When Al on Ti's site next to Ga on Ti's site in rutile TiO2 in P42/mnm (charge -1, spin 1/2, about C1 symmetry, nucleus: O with 1 Al at 1.96 Å, 1 Ga at 2.06 Å and 1 Ti at 2.19 Å, with the most spin) is calculated with r²SCAN on HSE06 geometries (remark: this charge is never the stable one), the ¹⁷O nuclear quadrupole coupling e²Qq/h is -12.1 MHz and the Voronoi atomic spin population ρ is 0.795 electrons.